Simulation summary

molybdenum (110) surface with an ordered (2×1) oxygen adlayer in three-fold hollows at half-monolayer coverage, HfCl4 adsorbed on a full inhibitor layer of butanethiol (bound by BuSH → C4H9S* + ½ H2; 5.0 per nm²), less one molecule per cell,, 1.82 nm² cell, gas at 10 Pa
functional: transition-state theory on r2SCAN+rVV10
remark: not checked against measurements; the reference layer relaxed to a lower form; with estimated vibrations
base-10 logarithm of the equilibrium fractional coverage of the intact adsorbate at 250 °C, without reactions: -9.2

bare copper(111), tricarbonyl(1,3-cyclohexadiene)ruthenium adsorbed on a full inhibitor layer of acetic acid (bound by AcOH → C2H3O2* + ½ H2; 6.7 per nm²), 1.48 nm² cell, gas at 10 Pa
functional: transition-state theory on rev-vdW-DF2//r2SCAN+rVV10
remark: not checked against measurements; with estimated vibrations
base-10 logarithm of the equilibrium fractional coverage of the intact adsorbate at 250 °C, without reactions: -11.8

bare TiN(100), tricarbonyl(trimethylenemethane)ruthenium adsorbed on a full inhibitor layer of benzaldehyde (bound by benzaldehyde → benzaldehyde*; 2.2 per nm²), less one molecule per cell,, 1.78 nm² cell, gas at 10 Pa
functional: transition-state theory on optB88-vdW//r2SCAN+rVV10
remark: not checked against measurements; with estimated vibrations
base-10 logarithm of the equilibrium fractional coverage of the intact adsorbate at 250 °C, without reactions: -4.9

methyl-terminated amorphous SiO2 with residual OH (2.8 Si-CH3 and 1.4 OH per nm²), a model of SiOCH, Co(CO)3(NO) adsorbed on a full inhibitor layer of (dimethylamino)trimethylsilane (bound by SiMe3(NMe2) + H* → SiC3H9* + C2H7N; 0.7 per nm²), 1.45 nm² cell, gas at 10 Pa
functional: transition-state theory on rev-vdW-DF2//r2SCAN+rVV10
remark: not checked against measurements; one patch of a glass that a learned potential made; the slab may have a lower form; with estimated vibrations
base-10 logarithm of the equilibrium fractional coverage of the intact adsorbate at 250 °C, without reactions: -9.7

bare TaN(100) (cubic, distorted), MoO2Cl2 adsorbed on a full inhibitor layer of pyridine (bound by pyridine → C5H4N* + ½ H2; 5.2 per nm²), 1.54 nm² cell, gas at 10 Pa
functional: transition-state theory on r2SCAN+rVV10
remark: not checked against measurements; the adsorbed precursor is ionized, so this holds only at about one per cell; the ideal slab's distortion is peculiar to this cell; the reference layer relaxed to a lower form; with estimated vibrations
base-10 logarithm of the equilibrium fractional coverage of the intact adsorbate at 400 °C, without reactions: -4.2

disordered RuO2/Ru(0001) with 3.8 OH nm⁻², a stand-in for ruthenium's native oxide, H2 adsorbed on a full inhibitor layer of acetic acid (bound by AcOH + OH* → C2H3O2* + H2O; 3.8 per nm²), 1.57 nm² cell, gas at 10 Pa
functional: transition-state theory on rev-vdW-DF2//r2SCAN+rVV10
remark: r2SCAN+rVV10 missed its lab check on layers' densities and losses; its electronic state is in doubt; one patch of a glass that a learned potential made
base-10 logarithm of the equilibrium fractional coverage of the intact adsorbate at 250 °C, without reactions: -9.8

bare platinum(111), tricarbonyl(trimethylenemethane)ruthenium adsorbed on a full inhibitor layer of butanal (bound by butanal → C4H7O* + ½ H2; 5.4 per nm²), 1.67 nm² cell, gas at 10 Pa
functional: transition-state theory on optB88-vdW//r2SCAN+rVV10
remark: not checked against measurements; the reference layer relaxed to a lower form; with estimated vibrations
base-10 logarithm of the equilibrium fractional coverage of the intact adsorbate at 250 °C, without reactions: -9.4

amorphous HfO2 with 6.7 OH/nm², tetrakis(dimethylamido)hafnium adsorbed on a full inhibitor layer of benzoic acid (bound by PhCOOH + OH* → C7H5O2* + H2O; 5.0 per nm²), less one molecule per cell,, 1.19 nm² cell, gas at 10 Pa
functional: transition-state theory on r2SCAN+rVV10
remark: not checked against measurements; one patch of a glass that a learned potential made; with estimated vibrations
base-10 logarithm of the equilibrium fractional coverage of the intact adsorbate at 250 °C, without reactions: -8.8